crystal, symmetry, case, functional, remark, result
orthorhombic SnGe₆, "Imm2, orthorhombic", -, HSE06, -, density of states N(E) averaged over approximately E_F ± 0.4 eV 0.016 states/eV per atom
Cs2Ca2PAs, P4mm, "Ag substituting for Ca, 1 in 8", PBEsol, -, theoretical max. energy gap near E_F 1.055 eV; theoretical E_LUMO − E_HOMO 0.000 eV
FeCo7Ni2, P3m1, -, HSE06, -, ΔE_f -0.07 eV/atom
orthorhombic BaPd₂Ga, "Pmmn, orthorhombic", "(010) face, 13.9-Å-thick slab", PBEsol, -, γ_surf 1.07 J/m^2
CdAl4As4Se, R3m, -, r2SCAN-L, doubtful: it includes the strain energy of another functional's geometry, ΔE_f -0.61 eV/atom
SnTeS4, P2/m, -, r2SCAN+D3(BJ)-ATM, -, mean atomic volume 24.1 A^3/atom
Ga2Al6As5Sb3, Cm, "neutral Sb-on-As antisite (site 4 of 5), 48-atom cell, from the pure elements", HSE06, doubtful: it includes the strain energy of another functional's geometry, E_f 0.63 eV
tetragonal BaMnCoP₂, "I4̄m2, tetragonal", "(100) face, 3.8-Å-thick slab", r2SCAN+rVV10, -, net magnetic moment μ 1.05 μ_B/atom
orthorhombic Fr₂CdSe₂, "Ibam, orthorhombic", "neutral Cd vacancy (V_Cd), relative to the pure elements, supercell of 30 atoms", r2SCAN, -, E_f 3.59 eV
IrCo8, I4/mmm, -, MACE-MPA-0 (machine-learned potential), without LO-TO splitting, ω_max(Γ) 235 cm⁻¹
rhombohedral V₃Ru₄Zn, "R3̄m, rhombohedral", -, r2SCAN+SOC, doubtful: it includes the strain energy of another functional's geometry, ΔE_f -0.38 eV/atom
tetragonal BaAuAl₂Ge, "I4mm, tetragonal", "(100) face, 8.9-Å-thick slab", r2SCAN+SOC, -, γ_surf 0.91 J/m^2